Eu-doped tetragonal (P42/nmc) ZrO₂ with Eu on 12.5% of cation sites and compensating vacancies on 3.12% of O sites, relaxed lattice parameters and positions (zero stress), one Zr₂₈Eu₄O₆₂ SQS, no configurational averaging
functional: r²SCAN+rVV10
remark: the cell is held, and may deform if free
mean Z* of Eu: 4.08 e
mean Z* of Zr: 5.39 e
mean Z* of O: -2.70 e